crystal & case & method & remark & overall ESR hyperfine broadening from In, Ga and H nuclei (standard deviation σ) [mT] & second-moment width √M2 of the full In, Ga and H ESR hyperfine envelope omitting the nucleus with the largest share of M2 [mT] & spin participation number divided by the number of atoms in the cell (N ≈ 170) \\
\hline
InGaZnO4 in a low-density amorphous state at 4.75 g/cm³ & O vacancy (charge +1; the missing O was bonded to 2 In and 1 Zn; nearest metals In at 2.0 Å, In at 2.5 Å, Zn at 2.7 Å, Ga at 3.3 Å and In at 3.6 Å) & LAK on r2SCAN geometries & not checked against measurements; a learned potential made the glass; this form is never the stable one in HSE06 & 488.9 & 2.7 & 0.034 \\